Computed values

According to r²SCAN, cubic HgP (Pa-3) (temperature: 300) has a largest principal value of the r2SCAN BTE lattice thermal conductivity tensor at room temperature of 1.48 W/(m K), an average LTC at room temperature excluding isotope scattering, from r2SCAN Boltzmann transport calculations of 1.48 W/(m K), a four-phonon scattering rate of heat-carrying phonons normalized to their total rate at room temperature (Boltzmann equation, r2SCAN functional) of 12.3 %, a mean free path above which phonons carry half of the heat at room temperature (Boltzmann transport, r²SCAN) of 45.8 nm, an aa component of the lattice thermal conductivity tensor at room temperature (BTE with r2SCAN force constants) of 1.48 W/(m K) and a lattice thermal cond. κ_latt ∥ b (T = 300 K, r2SCAN, Boltzmann eq.) of 1.48 W/(m K).

According to r²SCAN+rVV10, tetragonal ordered Mg0.5Hg0.5Te (I-42d) (temperature: 300) has a largest principal value of the r2SCAN BTE lattice thermal conductivity tensor at room temperature of 0.68 W/(m K), an average LTC at room temperature excluding isotope scattering, from r2SCAN Boltzmann transport calculations of 0.68 W/(m K), a four-phonon scattering rate of heat-carrying phonons normalized to their total rate at room temperature (Boltzmann equation, r2SCAN functional) of 35.4 %, a mean free path above which phonons carry half of the heat at room temperature (Boltzmann transport, r²SCAN) of 21.5 nm, an aa component of the lattice thermal conductivity tensor at room temperature (BTE with r2SCAN force constants) of 0.66 W/(m K) and a lattice thermal cond. κ_latt ∥ b (T = 300 K, r2SCAN, Boltzmann eq.) of 0.66 W/(m K).